First-principles data

AgF4Sb (No. 123) by PBEsol+D4 -> shear modulus (Hill average) 25.36 GPa, Young's modulus (Hill average) 69.31 GPa, elastic constant C11 139.8 GPa, elastic constant C12 76.43 GPa, elastic constant C13 59.63 GPa
Hg4SSeTe2 (No. 111) by Stillinger-Weber (force field) -> shear modulus (Hill average) 16.55 GPa, Young's modulus (Hill average) 44.62 GPa, elastic constant C11 65.02 GPa, elastic constant C12 39.28 GPa, elastic constant C13 41.47 GPa, elastic constant C33 66.59 GPa
TaMoRu4Pt2 (I4/mmm) by SevenNet-l3i5 (machine-learned potential) -> shear modulus (Hill average) 74.54 GPa, Young's modulus (Hill average) 204.6 GPa, elastic constant C11 366.2 GPa, elastic constant C12 184.5 GPa, elastic constant C13 243.2 GPa, elastic constant C33 333.0 GPa
Au2CuVTe4 (P-42m) by PBEsol -> shear modulus (Hill average) 16.26 GPa, Young's modulus (Hill average) 41.54 GPa, elastic constant C11 54.55 GPa, elastic constant C12 19.51 GPa, elastic constant C13 19.85 GPa, elastic constant C33 52.65 GPa
intermetallic TaCuSn (No. 194) by PET-OMAD-S (machine-learned potential) -> shear modulus (Hill average) 47.63 GPa, Young's modulus (Hill average) 129.6 GPa, Poisson's ratio (Hill average) 0.360, longitudinal speed of sound in a polycrystal 4.231 km/s, transverse speed of sound in a polycrystal 1.977 km/s, elastic Debye temperature 260.3 K
intermetallic MgScCu2 (No. 225) by PET-OMAD-S (machine-learned potential) -> shear modulus (Hill average) 39.35 GPa, Young's modulus (Hill average) 101.9 GPa, elastic constant C11 112.0 GPa, elastic constant C12 67.91 GPa, elastic constant C44 57.99 GPa, Poisson's ratio (Hill average) 0.294
intermetallic Co3NiCu2In2 (No. 69) by PET-OMat-S (machine-learned potential) -> shear modulus (Hill average) 53.91 GPa, Young's modulus (Hill average) 142.3 GPa, highest zone-centre vibration of the computed cell 256.5 cm⁻¹, Poisson's ratio (Hill average) 0.320, longitudinal speed of sound in a polycrystal 4.714 km/s, transverse speed of sound in a polycrystal 2.425 km/s
FLaTe (No. 129) by PET-MAD-S 1.6 (machine-learned potential) -> shear modulus (Hill average) 29.62 GPa, Young's modulus (Hill average) 77.97 GPa, energy relative to the P63/mmc structure 42.48 meV/atom, Poisson's ratio (Hill average) 0.316, longitudinal speed of sound in a polycrystal 4.072 km/s, transverse speed of sound in a polycrystal 2.112 km/s
BiSbSr2Zn (No. 59) by PET-OMAD-S+D3(BJ) (machine-learned potential) -> shear modulus (Hill average) 19.12 GPa, Young's modulus (Hill average) 49.33 GPa, Poisson's ratio (Hill average) 0.290, longitudinal speed of sound in a polycrystal 3.196 km/s, transverse speed of sound in a polycrystal 1.739 km/s, elastic Debye temperature 185.8 K
magnesium tantalum oxide (MgTa2O6) (No. 12) by MACE-MPA-0 (machine-learned potential) -> shear modulus (Hill average) 50.07 GPa, Young's modulus (Hill average) 129.9 GPa, Poisson's ratio (Hill average) 0.297, longitudinal speed of sound in a polycrystal 4.994 km/s, transverse speed of sound in a polycrystal 2.681 km/s, elastic Debye temperature 381.3 K
B2BaO6Y (No. 148) by SevenNet-0 (machine-learned potential) -> shear modulus (Hill average) 22.45 GPa, Young's modulus (Hill average) 60.33 GPa, elastic constant C11 126.3 GPa, elastic constant C12 58.95 GPa, elastic constant C13 48.95 GPa, elastic constant C33 61.62 GPa
CsLuO2 (P63/mmc) by MACE-MPA-0 (machine-learned potential) -> shear modulus (Hill average) 49.75 GPa, Young's modulus (Hill average) 125.9 GPa, elastic constant C11 188.9 GPa, elastic constant C12 56.12 GPa, elastic constant C13 37.86 GPa, elastic constant C33 166.5 GPa
intermetallic Co4Pd (No. 71) by PET-OMat-S (machine-learned potential) -> shear modulus (Hill average) 82.40 GPa, Young's modulus (Hill average) 210.9 GPa, Poisson's ratio (Hill average) 0.280, longitudinal speed of sound in a polycrystal 5.307 km/s, transverse speed of sound in a polycrystal 2.933 km/s, elastic Debye temperature 426.6 K
intermetallic Zr2MgAl (No. 65) by PET-OMAD-S (machine-learned potential) -> shear modulus (Hill average) 32.41 GPa, Young's modulus (Hill average) 85.68 GPa, Poisson's ratio (Hill average) 0.322, longitudinal speed of sound in a polycrystal 5.030 km/s, transverse speed of sound in a polycrystal 2.578 km/s, elastic Debye temperature 317.2 K
RbKMgGeO4 (I-4) by SevenNet-l3i5 (machine-learned potential) -> shear modulus (Hill average) 19.05 GPa, Young's modulus (Hill average) 51.15 GPa, elastic constant C11 111.7 GPa, elastic constant C12 24.25 GPa, elastic constant C13 46.06 GPa, elastic constant C33 53.65 GPa
intermetallic Zr3Au6Fe2Co (No. 12) by PET-OMat-S (machine-learned potential) -> shear modulus (Hill average) 28.67 GPa, Young's modulus (Hill average) 79.41 GPa, Poisson's ratio (Hill average) 0.385, longitudinal speed of sound in a polycrystal 3.381 km/s, transverse speed of sound in a polycrystal 1.461 km/s, elastic Debye temperature 192.0 K
CaSeSnTe (No. 25) by PBEsol -> shear modulus (Hill average) 21.42 GPa, Young's modulus (Hill average) 54.69 GPa, Poisson's ratio (Hill average) 0.277, longitudinal speed of sound in a polycrystal 3.643 km/s, transverse speed of sound in a polycrystal 2.024 km/s, elastic Debye temperature 218.4 K
Rb3SbSe4 (I-43m) by PET-OMAD-S (machine-learned potential) -> shear modulus (Hill average) 3.24 GPa, Young's modulus (Hill average) 8.94 GPa, elastic constant C11 28.65 GPa, elastic constant C12 4.51 GPa, elastic constant C44 0.75 GPa, Poisson's ratio (Hill average) 0.381
intermetallic TaRuBi (No. 216) by PET-OMat-S (machine-learned potential) -> shear modulus (Hill average) 43.57 GPa, Young's modulus (Hill average) 120.2 GPa, elastic constant C11 234.0 GPa, elastic constant C12 133.4 GPa, elastic constant C44 39.58 GPa, Poisson's ratio (Hill average) 0.380
Se2Si (No. 122) by r²SCAN -> shear modulus (Hill average) 17.37 GPa, Young's modulus (Hill average) 42.23 GPa, elastic constant C11 48.42 GPa, elastic constant C12 -1.23 GPa, elastic constant C13 23.81 GPa, elastic constant C33 43.25 GPa
La3AuGa2 (P4/mmm) by PET-OMat-S (machine-learned potential) -> shear modulus (Hill average) 21.91 GPa, Young's modulus (Hill average) 57.90 GPa, elastic constant C11 75.16 GPa, elastic constant C12 39.13 GPa, elastic constant C13 46.30 GPa, elastic constant C33 71.40 GPa
Ti3VCN (Imm2) by MACE-MPA-0 (machine-learned potential) -> shear modulus (Hill average) 92.13 GPa, Young's modulus (Hill average) 235.3 GPa, Poisson's ratio (Hill average) 0.277, longitudinal speed of sound in a polycrystal 7.868 km/s, transverse speed of sound in a polycrystal 4.368 km/s, elastic Debye temperature 621.8 K
lanthanum yttrium oxide (LaYO3) (No. 11) by PBEsol -> shear modulus (Hill average) 39.40 GPa, Young's modulus (Hill average) 107.3 GPa, Poisson's ratio (Hill average) 0.361, longitudinal speed of sound in a polycrystal 5.371 km/s, transverse speed of sound in a polycrystal 2.503 km/s
AsCTi2 (No. 194) by SevenNet-l3i5 (machine-learned potential) (remark: doubtful: it relaxed to a cell whose proportions differ from the given one's by over 8%) -> shear modulus (Hill average) 70.20 GPa, Young's modulus (Hill average) 179.7 GPa, elastic constant C11 213.7 GPa, elastic constant C12 71.93 GPa, elastic constant C13 107.2 GPa, elastic constant C33 233.1 GPa